Relaxed structures from a DFT study of the gas-phase oxidative addition Rh(C2H4)(acac) + HF → RhH(C2H4)(acac)F; acac: acetylacetonate

They can include metastable forms and fragments. Learned potentials proposed many of the starting structures.

A free molecule (7 C, 1 F, 12 H, 2 O and 1 Rh atoms, singlet), relaxed in ωB97X-D3(BJ):
23
pbc="F F F"
Rh 0.716 -0.24 -1.309
C 0.932 -2.208 -2.163
H 0.713 -2.926 -1.366
H 1.947 -2.193 -2.57
C -0.093 -1.574 -2.834
H -1.135 -1.797 -2.59
H 0.103 -1.059 -3.778
C 0.9 3.006 1.462
H 0.642 3.8 0.744
H 1.993 3.031 1.592
H 0.409 3.205 2.424
C 0.508 1.673 0.875
O 1.079 1.403 -0.232
C -0.408 0.856 1.562
H -0.808 1.242 2.499
C -0.812 -0.434 1.179
C -1.745 -1.216 2.072
H -2.64 -1.499 1.498
H -1.247 -2.147 2.383
H -2.045 -0.65 2.963
O -0.452 -1.052 0.124
F 1.948 0.413 -2.641
H -0.505 0.366 -1.895

The reactants' complex (7 C, 1 F, 12 H, 2 O and 1 Rh atoms, singlet), relaxed in ωB97X-D3(BJ):
23
pbc="F F F"
Rh -0.164 1.391 0.478
C -1.494 2.851 -0.195
H -1.987 2.508 -1.111
H -0.979 3.816 -0.277
C -1.912 2.373 1.057
H -1.727 2.961 1.965
H -2.735 1.654 1.128
C -1.742 -2.084 -1.365
H -1.287 -3.035 -1.668
H -2.168 -1.582 -2.247
H -2.57 -2.284 -0.669
C -0.754 -1.156 -0.695
O -1.226 -0.013 -0.413
C 0.56 -1.628 -0.444
H 0.772 -2.647 -0.767
C 1.608 -0.939 0.171
C 2.947 -1.608 0.356
H 3.197 -1.625 1.428
H 2.961 -2.633 -0.036
H 3.72 -1.013 -0.154
O 1.533 0.263 0.613
F 1.476 2.617 1.494
H 1.969 1.812 1.351
